First-principles data

interstitial hydrogen near the interface between amorphous HfO₂ and the underlying amorphous In₃GaZn₂O₈, on the a-In₃GaZn₂O₈ side, 3.0 Å from interface 1, bonds: 1 O at charge +1, 1 Ga and 1 In at charge -1 | HISS (remark: one site in one model; a metastable level in HSE06; the same calculation in HSE06 missed its lab check) | 0/-1 CTL referenced to the VBM of amorphous In₃GaZn₂O₈: 2.01 eV
an O vacancy near the interface of amorphous Al2O3 on amorphous In3GaZn2O8, 0.6 Å into the amorphous In3GaZn2O8 from interface 2 | HISS (remark: one site in one model; one charge is only metastable; the glass itself may hold the carrier; a lower structure may be missing; the same calculation in HSE06 missed its lab check) | +2/+1 CTL referenced to the VBM of amorphous In₃GaZn₂O₈: 3.55 eV | +2/0 CTL referenced to the VBM of amorphous In₃GaZn₂O₈: 3.26 eV